DFT results

Formula & Symmetry & Method & Bulk elastic modulus [GPa] \\
\hline
platinum digermanide (PtGe₂) & Pnnm & r²SCAN & 126 \\